Simulation summary

[r²SCAN+rVV10] OSG (SiCOH) with one methyl group per Si atom (modeled as Si₂₂C₂₂O₃₃H₆₆), reaction Si-O + H2S → Si-SH + H-O of one molecule with one Si-O bond, at one 1.63 Å bond picked as typical, with the attacked Si bonded to 3 O and 1 C, and the leaving O to 2 Si at an angle of 133° to the bond, at the transition state (remark: the glass is a bond-switching model): Bader charge on Si at the site of attack = 3.01 e, AIM charge on the departing oxygen atom = -1.53 e, net Bader charge on the reacting molecule's S = -0.56 e, Bader charge of the transferred hydrogen = 0.64 e
[DD-RSH-CAM] MgZn₃Se₄ (magnesium zinc selenide) in P4̄3m, point defect Pt_Mg, an ordered alloy: Pt–Se nearest-neighbour bond length for charge +2 = 2.42 Å, off-center displacement of Pt (charge state +2) = 0.02 Å, Pt–Se nearest-neighbour bond length for charge +1 = 2.47 Å, off-center displacement of Pt (charge state +1) = 0.00 Å, Pt–Se nearest-neighbour bond length for charge 0 = 2.46 Å, off-center displacement of Pt (charge state 0) = 0.27 Å
[DFT (PBEsol)] α-cristobalite SiO₂(101) surface with 4.9 single silanol groups per nm², band of the torsion of NH2 bonded to Hf (mixed with the bend of OH bonded to Hf and Si; one mode per cell) at the reacting site after the step O-HfBr3* + NH3 → O-HfBr2(NH2)* + HBr (earlier: HfBr4 binds at O-H and loses Br as HBr), 1.6 nm² cell (remark: not checked against measurements; another conformer than in r2SCAN+rVV10; the product may have lower forms; less sure, as it couples to atoms that were held; rough, from few k-points): in-plane IR intensity per cell (x + y) = 13 km/mol
[binary-encounter-Bethe (BEB) theory on G0W0 levels//ωB97X-D3(BJ)] gaseous C2F5, name: pentafluoroethyl radical (remark: this method missed its lab check): maximum total electron-impact ionization cross section = 8.71 Å²
[r²SCAN-D4//rev-vdW-DF2] Mo₂Cl₁₀(s) → Mo₂Cl₁₀(g), molecular crystal, space group P21/c, 4 formula units per primitive cell (remark: the same calculation in rev-vdW-DF2 missed its lab check on differences between like compounds; the crystal's electronic state is unsure): ΔE_sub (static, no vibrations) = 108.4 kJ mol⁻¹, molar enthalpy of sublimation at T = 298 K = 103.8 kJ mol⁻¹, D4 dispersion contribution to the static sublimation energy = 73.2 kJ mol⁻¹
[r²SCAN ΔSCF on HSE06 geometries] amorphous Hf0.5Zr0.5O2 on amorphous SiO2, O atom (bonded to 3 Zr at 2.00 to 2.22 Å; 2.2 Å from the defect's centre; 5.2 Å into the amorphous Hf0.5Zr0.5O2 from the interface) at an O vacancy (charge -2; 5.6 Å into the amorphous Hf0.5Zr0.5O2 from the interface) in a stack (remark: atoms' shifts narrowly missed their lab check; one small model of the interface; includes a wider rearrangement of the stack): O 1s chemical shift relative to the same atom in the absence of the defect = -0.52 eV
[r2SCAN meta-GGA] hexagonal GaN, Mn_Ga–F_N complex, net spin 4 μB at charge 0 and 5 μB at charge -1 (remark: one charge is never the lowest (negative U); may be a broken-symmetry spin state; it has rearranged away from the named sites; such values missed their lab check): Franck–Condon energy E_FC in final charge state 0, from the ground-state geometry of initial charge state -1 = 1.08 eV, S_HR in charge state 0, from the geometry of charge state -1 = 53, effective vibrational quantum ħΩ at charge 0 along the generalized coordinate Q between charge states 0 and -1 = 18 meV, effective vibrational quantum ħΩ at charge -1 along the generalized coordinate Q between charge states 0 and -1 = 20 meV, emission FWHM at 0 K for hole capture in charge state -1 = 0.36 eV
[rev-vdW-DF2] SiClN(C(CH₃)(NCH(CH₃)₂))(CH(CH₃)₂)* → iPr-amd* + SiCl* on Ni/Si-terminated NiSi(010) (axes b < a < c), iPr-amd: N,N'-diisopropylacetamidinate (remark: not checked against measurements): surface reaction energy ΔE, each adsorbate in its own cell = -0.77 eV
[DD-PBE0 on HSE06 geometries] HfZrO₄ (hafnium zirconium oxide) in Pc, point defect Y_Zr, polar orthorhombic phase, Hf and Zr in alternate (001) planes, charge 0, spin 1/2, about C1 symmetry, nucleus: Y with 7 O at 2.15 to 2.38 Å, part of the defect, 2.38 Å from the atom with the most spin (remark: a lower, rearranged state exists): ∫(ρ↑ − ρ↓) dV over the atom's Voronoi cell = -0.002 electrons
[HSE06 hybrid DFT] alpha-Al₂O₃ in R3̄c, point defect Pb_Al, charge 0, spin 1/2, about C3 symmetry, nucleus: Pb with 6 O at 2.10 to 2.33 Å, part of the defect and with the most spin (remark: the isotropic part lacks core polarization): ²⁰⁷Pb hyperfine principal component with the smallest absolute value = 42409 MHz, principal ²⁰⁷Pb hyperfine value, middle in magnitude = 42409 MHz, principal ²⁰⁷Pb hyperfine value, largest in magnitude = 42539 MHz
[LC-ωPBE-D3(BJ)/SMD//B3LYP-D4] aqueous cleavage of the Ge-O bond of Ge(OH)3-OSiH3 (a cluster model of SiGe's oxide) by oxalic acid, 3 further explicit waters, etchant at 1 mol/L, associative path (remark: this method missed its lab check): Gibbs free energy of the reactant complex relative to the separated reactants at 25 °C = 28.0 kJ mol⁻¹, first transition-state free energy referenced to the reactants at infinite separation (germanium–oxygen bond formation, 25 °C) = 49.0 kJ mol⁻¹, ΔG for forming the first intermediate, an adduct, from the separate reactants at 25 °C = 44.4 kJ mol⁻¹, ΔG(separated reactants → TS2) at 25 °C (H transfer) = 46.4 kJ mol⁻¹, relative free energy at 25 °C of the adduct formed as the second intermediate, with the sum of the isolated reactants set to zero = 18.3 kJ mol⁻¹, TS3 free energy relative to infinitely separated reactants (Ge–O bond-forming step with 3 H transfers, T = 25 °C) = 54.8 kJ mol⁻¹
[optB88-vdW//rev-vdW-DF2] dissociation of adsorbed SiH₄ into adsorbed SiH₃ and adsorbed H on Si-terminated MnP-type RhSi(011) (axes b < a < c) precovered with 12.6 Si atoms/nm², 1.58 nm² cell (remark: the same calculation in rev-vdW-DF2 missed its lab check on clean surfaces' barriers; the search may have missed a lower arrangement of the layer; it binds differently on the clean surface): change in transition-state energy from the clean surface, with both energies relative to the gas = 0.46 eV